Computed values

O1 S8 W3 in Cmmm, no. 65, under 4 GPa pressure / GFN1-xTB (tight binding) / V/N: 25.5 Å3/atom